Simulation summary

Compound	Space group	System	Theory	Density of states within about 0.4 eV of the Fermi level [states/eV per atom]
Al3Ga2N4P	R3m	C on the N site (C_N) (site 3 of 4), 1 in 12	r²SCAN-L	0.045
Hf2ZrTiN4	P4/mmm	O substituting for N (next to 4 Hf and 2 Zr), 1 in 16	DFT-r2SCAN	0.380
GaPt5As	P4/mmm	-	r²SCAN+SOC	0.232
AuSc4SeS2	P2/m	neutral Se antisite on the S site (Se_S) (site 1 of 2), 32-atom cell	DFT-r2SCAN	0.552
Zn8Hf3Sc	P3m1	-	DFT-r2SCAN	0.802
Al3PtRu4Ti2	R3m	-	r²SCAN+SOC	0.344
Ga2CuTe4	P-42m	Sb on the Te site (Sb_Te), 1 in 16	DFT-r2SCAN	0.374
RuNiCu9Al	P3m1	neutral Cu vacancy (next to 3 Al, 10 Cu and 1 Ru), 36-atom cell	DFT-HSE06	0.391